Computed values

* gaseous ReBr4, name: rhenium tetrabromide: PBE0-D3(BJ)//ωB97X-D3(BJ) electronic energy of the doublet relative to the quartet 0.23 eV
* gaseous RhF2: ωB97M-V//PBE0-D3(BJ) E_BS(M_S = 1/2) − E(S = 3/2) 46.7 kJ mol⁻¹
* low-density amorphous structure of InGaZnO4 at 5.24 grams per cubic centimetre, In atom (bonded to 6 O; 2.71 Å from the defect) at interstitial H (charge +1; as a hydroxyl; nearest metals Zn at 2.4 Å, Zn at 2.4 Å, In at 2.7 Å, In at 2.7 Å and In at 2.7 Å): r2SCAN meta-GGA (remark: not checked against measurements; a learned potential made the glass; without the cell's charged background, about 0.2 eV higher per unit of positive charge; with the core hole its sign may differ) In 1s binding energy shift without final-state effects, relative to the In average in the defect-free film -0.19 eV, In 1s BE shift (initial state only, same atom, defective minus pristine) 0.18 eV
* aqueous conversion of [In(C6H8N3O2)(H2O)3]²⁺ (octahedral, singlet, ligand bound by 1 amine N, 1 carboxyl O and 1 ring N, protonated at ring N) to [In(C6H10N3O2)(OH)2(H2O)3]²⁺ (octahedral, singlet, ligand bound by 1 carboxyl O, protonated at amine N and ring N ×2), balanced by liquid water; ligand, in any protonation state: L-histidinate: ωB97M-V/SMD//B3LYP-D4 with 12 explicit outer waters and a learned potential's vibrations (remark: not checked against measurements; unsure by about 10 kJ/mol; a structure keeps a stray imaginary mode) standard Gibbs energy change at 25 °C 29.0 kJ mol⁻¹
* pair of neutral Zn and Se atoms in vacuum, b = 0 trajectory on the lowest electronic state found, as a function of relative translational energy: scalar-relativistic MP2 (remark: not checked against measurements) distance of closest approach r_0 at E = 1000 eV 0.582 angstrom, distance of closest approach r_0 at E = 3000 eV 0.4047 angstrom
* Cl-doped amorphous In-Ga-O (one Cl_O, In:Ga = 3:1), charge -1, as a chloride ion, with two electrons trapped near it, with Cl bonded to Ga at 2.26 Å, In at 2.73 Å: r2SCAN meta-GGA (remark: a learned potential made the glass; in a larger cell the conduction band may take its electrons; the ion has left its site, so it's more like an interstitial near a neutral vacancy) highest defect-mode frequency in the harmonic, fixed-host approximation 267 cm-1, Bader charge on that Cl atom -0.66 e
* bare Si(100) in the p(2×2) buckled-dimer reconstruction, O atom (bonded to H and O) of intact adsorbed H2O2, surface coverage 0.85 nm⁻²: r2SCAN on r2SCAN+rVV10 geometries (remark: at best metastable, as a reacted form is lower; less sure, as electrons probably drifted into a level that the hole pulls down) net Bader charge of the core-ionized oxygen atom, core-hole charge included -0.46 e, increase in the adsorbate's Bader electron population with the core hole (an overestimate of the charge transfer) 0.81
* pristine Rh(111), C atom (bonded to 2 H and 2 C; C-C 1.51 to 1.52 Å) of intact adsorbed BuSH, surface coverage 1.01 nm⁻²: r2SCAN ΔSCF on r2SCAN+rVV10 geometries (remark: its lab check passed, but had no case like this; at best metastable, as a reacted form is lower) BE(C 1s) relative to the Fermi edge with single-line experimental calibration 284.76 eV
* aqueous [Cr(C6H5N3)(H2O)5]³⁺, octahedral, quartet, ligand bound by 1 ring N, protonated at ring N; ligand, in any protonation state: benzotriazole: ωB97M-V/SMD//B3LYP-D4 with no outer waters Wiberg bond order of the Cr–N(ring) bond 0.43, smallest Wiberg bond order among the Cr–OH2 bonds 0.33, WBI_max(Cr–OH₂) 0.36
* dissociation of adsorbed CH3CH(CH3)CH2C(CH3)CH3 into adsorbed CH3CH(CH3)CHC(CH3)CH3 and H on Ru(10-15): harmonic transition-state theory on optB88-vdW//rev-vdW-DF2 (remark: the same calculation in rev-vdW-DF2 missed its lab check on barriers) decadic logarithm of the forward rate coefficient in s⁻¹ at 200 °C 13.0, decadic logarithm of the forward rate coefficient in s⁻¹ at 300 °C 13.1, decadic logarithm of the forward rate coefficient in s⁻¹ at 400 °C 13.1, log10 of the site-normalized backward rate constant in s⁻¹ at unit coverages, 300 °C 6.3
* MoP (P-6m2), free-standing 0.84 nm thick (10-10) film, 6 atomic layers, unlike faces with the top one P-terminated: PBEsol on rescaled r2SCAN geometries (remark: not checked against measurements) excess energy with respect to bulk at 0 K 0.519 eV/atom, effective surface energy γ_eff at 0 K (excess energy per nominal area) 2.46 J/m^2
* Cu replacing Al at the (112)[1-10] STGB in θ-CuAl2, antisite coverage of 1 atom per 0.83 nm²: r2SCAN meta-GGA (remark: not checked against measurements) min E_seg vs. substitutional solute in bulk CuAl2 (E_seg < 0: segregation favored) -0.73 eV
* the gas-phase dissociation OBr2 → BrO + Br: ωB97M-V//ωB97X-D3(BJ) (remark: not checked against measurements) D_0 1.23 eV
* pristine RuAl(110), surface Ru atom (bonded to H, 6 Al and 4 Ru, and to C and B of the adsorbate; 0.1 Å above the adsorbate-free surface's top heavy atom; one of 2 alike) beside intact adsorbed BMe3, surface coverage 1.00 nm⁻²: RPBE ΔSCF on r2SCAN+rVV10 geometries (remark: its lab check passed, but had no case like this; its calibration, in a metal, may not carry over) BE(Ru 3d5/2) relative to the Fermi edge with single-line experimental calibration 278.89 eV
* Al-doped, O-deficient tetragonal ZrO2 (P42/nmc) with Al on 6.25% of cation sites and compensating vacancies on 1.56% of O sites, Zr30Al2O63 SQS supercell, one configuration, matched to the polar phase's (111) plane at -1% biaxial strain, own lowest-energy orientation: r2SCAN meta-GGA (remark: not checked against measurements) mean high-frequency relative permittivity 4.92
* amorphous Al2O3 with 7.2 OH/nm², reaction O-H* + MoCl5 → O-MoCl4* + HCl at a full inhibitor layer of methanethiol (bound by MeSH + OH* → CH3S* + H2O; 4.5 per nm²), less one molecule per cell,, supercell area of 1.11 nm²: rev-vdW-DF2//r2SCAN+rVV10 (remark: not checked against measurements; one patch of a glass that a learned potential made; the slab has a lower form) energy of the separated products relative to the separated reactants -0.27 eV